{"formula": "Zn2AuRe2SbO14", "sg": "No. 163", "xc": "r2SCAN+rVV10", "volume [Å³/atom]": 13}
{"formula": "FeSb2Se4", "sg": "No. 12", "xc": "r2SCAN+rVV10", "shear modulus [GPa]": 11, "Young's modulus [GPa]": 30}
{"formula": "CsH2S3", "sg": "No. 1", "xc": "HSE06", "calculated band gap [eV]": 3.2}
{"formula": "Hf15ReC16", "sg": "No. 229", "xc": "r2SCAN", "shear modulus [GPa]": 191, "Young's modulus [GPa]": 457}
{"formula": "Cu2Ta4O11(10-1) surface", "sg": "No. 15", "xc": "r2SCAN", "ionization potential [eV]": 5.3}
{"formula": "LiMnPO4", "sg": "No. 63", "xc": "r2SCAN+U", "density [g/cm³]": 3.56, "energy above competing phases [meV/atom]": 17, "measured": "LiMnPO4 (lithiophilite, Pnma): density = 3.34 g/cm³"}
{"formula": "HgIr2Se4", "sg": "No. 227", "xc": "HSE06", "calculated band gap [eV]": 1.3}
{"formula": "Mg2Mo3O8", "sg": "P63mc", "case": "(10-13) surface", "xc": "r2SCAN", "remark": "may be polar", "surface energy [J/m2]": 1.5}
{"formula": "Cs2Zr9Ru12Al5Sn2", "sg": "No. 115", "xc": "PBEsol", "magnetic moment [μB/atom]": 0.0}
{"formula": "Lu2Mn2B7C", "sg": "Pmc21", "case": "(112) surface", "xc": "r2SCAN", "surface energy [J/m2]": 2.5}
{"formula": "Hf3ZrNi4", "sg": "No. 25", "xc": "r2SCAN, from the Fermi surface", "mean plasma frequency [eV]": 3.65}
{"formula": "Li2YSiN3", "sg": "No. 12", "xc": "r2SCAN", "formation energy [eV/atom]": -1.2}
{"formula": "InOBr", "sg": "No. 59", "xc": "rev-vdW-DF2", "density [g/cm³]": 5.37, "energy above competing phases [meV/atom]": -1}
{"formula": "IrBH", "sg": "No. 47", "xc": "r2SCAN", "volume [Å³/atom]": 10}
{"formula": "C49-TiSi2(021) surface", "xc": "PBEsol", "surface energy [J/m2]": 1.8}
{"formula": "Mg2Zr3N5", "sg": "No. 12", "xc": "r2SCAN", "volume [Å³/atom]": 12}